Computed values

Crystal & Case & Method & Remark & Core-level In 3d binding-energy shift (relative to its element's mean in the defect-free film) [eV] \\
\hline
low-density a-InGaZnO4 model with ρ = 4.75 g·cm⁻³ & In atom (with a share of the trapped electrons; neighbours O at 2.15, 2.18 and 2.19 Å; nearest metal Ga at 2.77 Å; 1.6 Å from the defect) at an O vacancy (charge 0; the missing O was bonded to 1 In and 1 Ga; nearest metals In at 1.6 Å, Ga at 1.6 Å, In at 3.2 Å, Zn at 3.6 Å and Ga at 3.8 Å) & r2SCAN ΔSCF & not checked against measurements; a learned potential made the glass & 0.21 \\